Compound, Space group, System, Functional, Remark, Result
PtPd3Se8, C2/m, "neutral vacancy on the Pd sublattice (site 2 of 2), 36-atom simulation cell, with respect to the elemental phases", r2SCAN+rVV10, "doubtful: the cell, or its vacuum, may be too small for this result", defect formation energy 2.1 eV
NbPdGe, P-62m, "neutral Pd-on-Ge antisite (next to 3 Nb and 6 Pd), 27-atom simulation cell, with respect to the elemental phases", SevenNet-l3i5 (machine-learned potential), -, defect formation energy 1.1 eV
BaMgCu2, P63/mmc, -, GGA-PBEsol, -, DOS near E_F (about ±0.2 eV) 0.584 states/eV per atom
Sr3In7Ga4, P-1, -, r²SCAN, -, DOS near E_F (about ±0.4 eV) 0.329 states/eV per atom
Ta3TiC4(11-20) surface, R-3m, 4.7 Å thick layer, HISS, -, computed energy band gap 0.0 eV
BaOsF6(11-20) surface, R-3, 7.5 Å thick layer, HISS, -, electron affinity 4.1 eV
Na3LuCl6, R-3, "neutral Lu-on-Na antisite (site 1 of 2), 30-atom simulation cell, with respect to the elemental phases", GGA-PBEsol, -, defect formation energy 3.4 eV
Y8GeAs4S3, R-3m, "neutral vacancy on the Y sublattice (next to 3 As, 1 Ge and 2 S), 32 atoms per supercell", r2SCAN+SOC, -, DOS near E_F (about ±0.4 eV) 0.206 states/eV per atom
Co4CuGa5, P4/mmm, -, PBEsol+DMFT, -, largest long-lived d-shell local moment in the paramagnetic state 0.266 μ_B; maximum equal-time d-shell moment 1.376 μ_B; quasi-particle mass in units of the bare band mass 1.502
SrMnZrN3, P21/m, -, PBEsol+DMFT, -, largest long-lived d-shell local moment in the paramagnetic state 1.743 μ_B; maximum equal-time d-shell moment 2.486 μ_B
CaZn2Bi2(10-11) surface, P-3m1, 10.4 Å thick layer, vdW-DF3-opt1, -, IP 4.1 eV
PdGaF6, P-1, -, GGA-PBEsol, -, Debye characteristic temperature from elastic data 344.6 K
Cs2HgClBr3, Immm, "neutral vacancy on the Cs sublattice, 35 atoms per supercell", GGA-PBEsol, -, computed maximum bandgap in the neighbourhood of the Fermi energy 1.382 eV; computed highest occupied to lowest unoccupied eigenvalue gap 0.000 eV
BaSrGa6In2, P4mm, -, r²SCAN, -, lattice parameter a 4.628 Å; lattice constant c 11.15 Å; volumetric mass density 6.071 g/cc; average distance from each atom to its closest neighbor 2.843 Å; average distance from In to its 5 nearest neighbors 2.770 Å
Au2Zn3Sn2, P63/mmc, "Sn-site In, 1-in-12 replacement", r²SCAN, -, lattice parameter a 4.489 Å; lattice constant c 15.83 Å; mean distance between the dopant and its 7 nearest neighbours 2.893 Å; volumetric strain based on volume per atom -0.389 %
PtPd3Al3Si, R3, -, HSE, -, DOS near E_F (about ±0.4 eV) 0.205 states/eV per atom